First-principles data

AM05 gives La$_{6}$Bi$_{3}$PSe$_{2}$ (space group C2/m, no. 12) (remark: doubtful: it includes the strain energy of another functional's geometry) a formation energy of -1.42 eV per atom.